Calculated properties

| compound | symmetry | method | remark | result |
|---|---|---|---|---|
| Al8NiZr2 | No. 123 | HSE | - | theoretical band gap 0.00 eV |
| RuNbSi | No. 129 | GGA-PBEsol | - | resistivity times mean free path, ρλ (in the basal plane) 9.089 10⁻¹⁶ Ω m²; resistivity times mean free path, ρλ (along c) 19.94 10⁻¹⁶ Ω m²; Poisson's ratio (Hill average) 0.322; longitudinal speed of sound in a polycrystal 6.382 km/s; transverse speed of sound in a polycrystal 3.269 km/s; elastic Debye temperature 442.4 K |
| Mo5Si | No. 65 | HISS | - | volume 14.7 Å³ per atom |
| RuMn5 | No. 65 | GGA-PBEsol | doubtful | volume 11.4 Å³ per atom |